monoclinic double perovskite Sr₂HoNbO₆, at 300 kelvin
functional: r²SCAN
frequency below which phonons contribute 50% of κL: 60 cm⁻¹
frequency below which phonons contribute 90% of κL: 178 cm⁻¹

ZrB12 in Fm-3m
functional: r²SCAN
electron–phonon coupling constant λ: 0.70
percentage of the electron-phonon coupling constant λ from the three lowest branches: 66 %
SC transition temperature (Tc): 5.2 K
anisotropic Tc: 5.2 K
superconducting transition temperature from the McMillan formula: 6.3 K
Tc (Allen-Dynes): 6.5 K
experiment: superconducting temperature = 6 K (UB12 type, single crystal)

tetragonal BiGaO₃ in P4mm, #99
functional: r²SCAN
remark: has imaginary modes; without LO-TO splitting
ω_max(Γ): 656 cm⁻¹

1T-RhTe₂ in P3̄m1, #164
functional: PBEsol + spin-orbit coupling
plasma frequency: 5.2 eV
root-mean-square Fermi velocity: 0.67 ×10⁶ m/s
DOS at EF summed over both spin channels: 0.53 per eV per atom
electron–phonon coupling constant λ: 0.61
electron–phonon transport coupling constant λtr: 0.62
λtr-weighted median phonon energy: 10 meV

tetragonal AgCuHgGeS₄ in I4̄, #82, at 300 kelvin
functional: r²SCAN
lattice thermal conductivity: 0.82 W/mK
lattice thermal conductivity κ_pure of isotopically pure material: 0.83 W/mK
phonon thermal conductivity for a grain size of 100 nm: 0.63 W/mK
lattice thermal diffusivity αL: 0.46 mm²/s
heat capacity at constant volume (Cv): 1.78 MJ/(m³ K)
heat-capacity-weighted anharmonic linewidth (% of frequency): 4.3

monoclinic Pb₆SeS₅ in C2/m, #12
functional: r2SCAN+rVV10
specific heat at constant volume at 298 K: 0.196 kJ/(kg K)

orthorhombic Zn₂TiON₂ in Cmc2₁, #36
functional: r²SCAN
highest longitudinal-optic (LO) polar mode frequency: 846 cm⁻¹

rhombohedral SrBi₂ZrO₆ in R3, #146, valence-band holes
functional: r2SCAN + spin-orbit coupling
remark: The holes are so heavy that they may hop rather than move in bands, which the calculation assumes
thermopower S with 1e+18 carriers/cm³ at 900 K: 813 μV K⁻¹
thermopower S with 1e+19 carriers/cm³ at 900 K: 614 μV K⁻¹
thermopower S with 1e+20 carriers/cm³ at 900 K: 416 μV K⁻¹
thermopower S with 1e+21 carriers/cm³ at 900 K: 213 μV K⁻¹